Sn substituting for Ni at the Σ5 (310)[001] symmetric tilt grain boundary in CsCl-type NiAl, one solute atom per 0.78 nm²
functional: DFT-PBEsol
remark: not checked against measurements
min E_seg vs. substitutional solute in bulk NiAl (E_seg < 0: segregation favored): -1.79 eV